First-principles data

Si-N bond rupture at SiF2-NH in the SiF2NH(SiH2NH) ring by F⁻ in aqueous solution, as a cluster model of SiN_x (explicit solvation by 3 further H2O, 1 mol dm⁻³ etchant, by an associative mechanism) was studied in ωB97M-V/SMD//B3LYP-D4 (remark: this method missed its lab check; ωB97M-V's Si-N barriers are far below those from measured etch rates), where its gas-phase electronic term ΔE‡_gas of the Gibbs energy of activation at 25 °C equals -58.9 kJ mol⁻¹, its continuum solvation correction ΔΔG_solv to the free-energy barrier at 25 °C equals 33.2 kJ mol⁻¹, its zero-point energy contribution to the Gibbs free energy of activation at 25 °C equals 5.8 kJ mol⁻¹, its thermal enthalpy part of the Gibbs energy barrier at 25 °C equals 0.6 kJ mol⁻¹ and its entropic contribution (−TΔS‡) to the Gibbs free energy of activation at 25 °C equals 50.8 kJ mol⁻¹.
Within rev-vdW-DF2, the surface step SiH2Cl2* → SiH2Cl* + Cl* on the Ni termination of δ-Ni2Si(100) (cell axes b < a < c) covered beforehand with 2.9 CH2CHCH2 per nm² (simulation cell of 1.05 nm² in the surface plane) (remark: this method missed its lab check on clean surfaces' barriers; the layer rearranges into a higher form than its reference, and a lower one may exist) is found to have an activation energy (Ea) relative to the adsorbed reactant state of 1.01 eV, a reverse activation energy relative to the separately adsorbed products of 1.19 eV, a transition-state level on the energy profile, with the gas-phase reactant as zero of -0.28 eV and a TS energy shift, covered minus clean surface, gas-referenced of 1.00 eV.
Within DFT (r2SCAN), an Al–vacancy defect pair (AlLa–VO) in hexagonal lanthana (charge +1, at a 6-fold site of O, C1 but nearly Cs symmetry, atom: the defect's Al, with 4 O as neighbours) is found to have a largest principal self-force constant with all other atoms frozen of 24.9 eV/Å², an on-site IFC (intermediate axis, other atoms fixed) of 24.7 eV/Å² and a smallest eigenvalue of the on-site force-constant matrix with all other atoms held fixed of 19.9 eV/Å².
the gas-phase protolysis SiCl4 + (CH3)2NNH2 → SiCl3NHN(CH3)2 + HCl was studied in CCSD(T)//ωB97X-D3(BJ), where its molar reaction enthalpy ΔrH at T = 298 K equals 4.6 kJ mol⁻¹.
gaseous phenol was studied in binary-encounter-Bethe (BEB) theory on G0W0 levels//ωB97X-D3(BJ) (remark: not checked against measurements), where its total electron ionization cross section at 10 eV equals 0.334 Å², its total electron ionization cross section at 12 eV equals 0.996 Å², its total electron ionization cross section at 15 eV equals 2.51 Å², its total electron ionization cross section at 20 eV equals 5.71 Å², its total electron ionization cross section at 30 eV equals 10.6 Å² and its total electron ionization cross section at 50 eV equals 14.8 Å².
An O atom (neighbours Zn at 1.98 Å (which has 4 O), Zn at 2.08 Å (4 O), In at 2.14 Å (3 O), In at 2.21 Å (6 O); 3.0 Å from the defect) at an O vacancy holding one H (charge 0; as H on metal; the missing O was bonded to 2 In and 1 Ga; nearest metals Ga at 1.8 Å, In at 2.4 Å, In at 2.5 Å, Ga at 3.1 Å and Zn at 3.2 Å) in amorphous In-Ga-Zn oxide (In:Ga:Zn = 3:1:2) was studied in DFT (r2SCAN) (remark: a learned potential made the glass; it may ionize in a larger cell; this form is never the stable one in HSE06), where its s-projected atomic spin population (PAW sphere) equals 0.004 electrons and its p component of the local spin magnetization in the PAW sphere equals 0.043 electrons.
polar orthorhombic (Pca21) ZrO2 with Ga on 6.25% of the cation sites and compensating vacancies on 1.56% of the O sites ((001) film at +1% biaxial strain, one quasi-random Zr30Ga2O63 cell, uniform polarization reversal with the polar and spacer layers swapping roles) was studied in r²SCAN+rVV10, where its average anion displacement during polarization switching, measured against the cations equals 0.430 Å and its path-averaged dynamical charge of the anion equals -1.93 e.
Within r²SCAN on r²SCAN+rVV10 geometries, a Ga atom (bonded to 3 C, and to As of the surface) of intact adsorbed GaMe3 on GaAs(110) (clean surface) (areal coverage of 0.74 per square nanometer) (remark: at best metastable, as a reacted form is lower) is found to have an initial-state Bader charge of Ga (no core hole) of 1.21 e, a Bader charge of Ga with the core hole (hole charge included) of 1.39 e and a Bader electrons gained by the adsorbate upon core-hole creation (overestimates the charge transfer) of 0.38.
Within r²SCAN+rVV10, the band of the Hf-O stretch of O bonded to Hf and Mo (the lower in wavenumber of 2 such; one mode per cell) at the reacting site after the step O-H* + MoO2Cl2 → O-MoO2Cl* + HCl on amorphous HfO2 with 6.7 OH per nm² (1.2 nm² cell) (remark: one small patch, and a learned potential made the glass; the product may have lower forms) is found to have an avg. bond length (stretching bonds) of 2.150 Å, a Cartesian IFC between the bonded atoms in the bond direction of 3.8 eV/Å² and a contrib. of named motion to band of 45 %.
an O vacancy occupied by two H in amorphous In-Ga oxide with In:Ga = 2:1 (site average) was studied in HISS + transition-state theory with r²SCAN prefactors (remark: a learned potential made the glass; not checked against measurements; in r2SCAN it would probably ionise first at most sites), where its log10(k/s⁻¹) of the lowest-barrier metal-to-metal H hop at 100 °C, q = 0 equals -0.1.
Within DFT (r2SCAN), a Zr–N defect pair (Zr_Al–N_i) in AlN (aluminum nitride) (charge state -2) (remark: such values missed their lab check) is found to have an initial-state ΔBE(N 1s) vs. defect-free crystal (single atom at r = 1.1 Å from defect center) of -2.80 eV, an initial-state chemical shift of the N 1s binding energy with respect to the defect-free host, averaged over 2 atoms located 1.9 Å from the center of the defect of -1.90 eV, an initial-state ΔBE(N 1s) vs. defect-free crystal (single atom at r = 2.6 Å from defect center) of -1.04 eV, a N 1s binding energy shift from the defect-free crystal in the initial-state approximation, for one atom 2.9 Å from the defect centre (lower value of 2 site types at this distance) of -0.77 eV, an initial-state ΔEB(N 1s) w.r.t. perfect crystal (one atom at r = 2.9 Å from defect center, higher-valued of 2 site types at this r) of -0.60 eV and an initial-state ΔBE(N 1s) vs. defect-free crystal (single atom at r = 3.0 Å from defect center) of -2.36 eV.
An H atom (neighbours In at 1.86 Å (which has 4 O), In at 2.06 Å (5 O); nearest O at 2.50 and 2.59 Å) at an O vacancy with one H 2.0 Å away (charge -1; as H on metal; the missing O was bonded to 1 In, 1 Ga and 1 Zn; the metals nearest to the vacant site are Zn at 1.6 Å, Ga at 1.7 Å, In at 2.3 Å, Zn at 3.4 Å and In at 3.4 Å) in amorphous InGaZnO_x (In/Ga/Zn molar ratio 5/1/6) was studied in LAK on r²SCAN geometries (remark: such values missed their lab check, which had only other elements; a learned potential made the glass; it may ionize in a larger cell; metals trap two of the electrons, and in HSE06 such forms are almost never as stable as charge +1), where its ²H quadrupole coupling constant C_Q equals 0.059 MHz and its EFG tensor asymmetry equals 0.14.
Within r²SCAN on HSE06 geometries, a Ni dopant on a Ti site (NiTi) in anatase titania in #141 (charge -1, spin 1/2, about D2d symmetry, nucleus: O with 1 Ni at 1.85 Å and 2 Ti at 1.95 Å, 1.85 Å from the atom with the most spin, mean of 2 alike) (remark: in a test radical the isotropic part was over 25% off the all-electron value) is found to have a ¹⁷O isotropic hyperfine coupling constant of -3.46 MHz and a ¹⁷O dipolar hyperfine coupling T (A∥ = a_iso + 2T) of 5.95 MHz.
Within r²SCAN+rVV10, one Hf atom on substrate-free monolayer 1H-MoSe2 with a Mo-centred vacancy complex that includes all six Se neighbours, three from each face (transition state for permeation through the layer) is found to have a sheet deformation energy of 1.84 eV.
The reaction O-H* + O-Cu(dmap)* → (O)2Cu* + Hdmap (later ligand exchange; following O-H* + Cu(dmap)2 → O-Cu(dmap)* + Hdmap; the grafted Cu is bonded to one O of the surface; dmap = 1-dimethylamino-2-propoxo) on amorphous SiO2 with an areal OH density of 4.1 groups/nm² (1.45 nm² slab cell) was studied in transition-state theory on HSE06-D3(BJ)//r²SCAN+rVV10 (remark: r2SCAN+rVV10 missed its lab check on barriers; may be largely strain; one patch of a glass that a learned potential made; the products lie above the transition state), where its log10 k (s⁻¹) for barrier crossing from the initial state of the path, 100 °C equals 11.6, its log10 k (s⁻¹) for barrier crossing from the initial state of the path, 200 °C equals 11.9, its log10 k (s⁻¹) for barrier crossing from the initial state of the path, 300 °C equals 12.1 and its log10 k (s⁻¹) for barrier crossing from the initial state of the path, 400 °C equals 12.2.
Within DFT (r2SCAN), a-In-W-O (In:W = 5:1) containing an H_i defect (q = -1, H–In = 1.74 Å, nearest O at 2.52 Å from H) (remark: a learned potential made the glass; this method's wavenumbers just missed their lab check) is found to have a maximum harmonic vibrational wavenumber of H of 1647 cm⁻¹ and a Bader charge of the hydrogen atom of -0.35 e.
Within PBEsol on HSE06 geometries, a Mg–Si defect pair (MgAl–SiAl) in theta-aluminum oxide (charge -1, spin 1/2, on the Al site with 4 O at a mean 1.77 Å and the Al site with 6 O at a mean 1.93 Å, about C1 symmetry, nucleus: Al with 6 O at 1.86 to 2.00 Å, 3.27 Å from the atom with the most spin) (remark: this charge is never the stable one) is found to have a ²⁷Al CQ of 2.83 MHz and a Voronoi spin population of the atom of 0.012 electrons.
An O atom (bonded to 4 In; 1.87 Å from the defect) at interstitial H (charge +1; as a hydroxyl; nearest metals In at 2.6 Å, Ga at 2.6 Å, Ga at 2.7 Å, In at 2.9 Å and In at 2.9 Å) in a-InGaO (In:Ga = 3:1) was studied in LAK on r²SCAN geometries (remark: such values missed their lab check; a learned potential made the glass; the sign means little, as η is near 1), where its ¹⁷O NMR quadrupolar coupling parameter C_Q equals -4.40 MHz.
a single Fe atom adsorbed at the B step edge (triangular microfacet) of Cu(111) was studied in RPBE (remark: the same calculation in r2SCAN+rVV10 missed its lab check on metal adatoms), where its adatom binding energy at the foot of the step, relative to the free atom (negative if bound) equals -3.039 eV.
In and La co-doped wurtzite AlN (16.7% and 16.7% of cation sites, respectively) (fully relaxed, single Al32In8La8N48 SQS) was studied in r²SCAN+rVV10, where its mean Z*⊥(Al), perpendicular to c equals 2.62 e, its mean Z*zz of Al (z ∥ c) equals 2.74 e, its mean Z*⊥(In), perpendicular to c equals 2.72 e, its mean Z*zz of In (z ∥ c) equals 2.92 e, its mean Z*⊥(La), perpendicular to c equals 3.82 e and its mean Z*zz of La (z ∥ c) equals 3.86 e.
An O atom (bonded to 2 In and 2 Zn at 1.96 to 2.18 Å) in a-InZnO (In:Zn = 1:1) (no defects, quench #6) was studied in r²SCAN with semicore states (remark: such values missed their lab check; a learned potential made the glass), where its ¹⁷O NMR quadrupolar coupling parameter C_Q equals 1.96 MHz.
La/Ta co-substituted Pca2₁ ZrO2 (La on 6.25% of cation sites, Ta on 6.25% of cation sites) ((001) film, biaxial strain ε = -2%, one Zr28La2Ta2O64 quasirandom cell, lowest-lying unconstrained +P to −P path found, 32 f.u.) was studied in DFT-PBEsol (remark: not checked against measurements), where its polarization reversal barrier equals 15.7 meV per formula unit.
Within hybrid DFT (HSE06), a Hg dopant on a Si site (HgSi) in beta-silicon nitride in #176 (charge +1, spin 3/2, about C1 symmetry, nucleus: N with 2 Si at 1.74 Å and 1 Hg at 2.13 Å, with the most spin) (remark: the ground state is unsure) is found to have a ¹⁴N HFC principal value Aii (lowest in magnitude) of 1.40 MHz, an intermediate-magnitude principal value of the ¹⁴N hyperfine tensor of -2.21 MHz, an A(¹⁴N) principal value (largest in magnitude) of 34.3 MHz and a core-polarization correction to the ¹⁴N Fermi-contact hyperfine coupling of -13.2 MHz.
Within r²SCAN+rVV10, Mn-doped zinc-blende ZnO (25% of cations replaced) (fully relaxed, single Zn36Mn12O48 SQS) (remark: an electronic state is unsure) is found to have a V per cation of 24.07 Å3 and a total magnetization of the cell, spin only, initialized ferromagnetically of 60 μB.